Simulation summary

crystal & symmetry & system & theory & remark & minimum eigenvalue of the elastic dipole tensor P(q = -1), electron chemical potential at the VBM (positive for a defect that expands the host) [eV] & P$_{2}$ (principal elastic dipole components ordered P$_{1}$ ≤ P$_{2}$ ≤ P$_{3}$, positive = expansive), q = -1, E$_{F}$ = E$_{VBM}$ [eV] & largest elastic dipole eigenvalue at charge -1, Fermi energy at the valence-band maximum (positive if the lattice expands) [eV] \\
\hline
4H-SiC & P63mc & vanadium (V, which isn't a vacancy) on Si's site next to interstitial F, in its lowest form at each charge & r2SCAN meta-GGA & not checked against measurements & 14.8 & 18.3 & 19.8 \\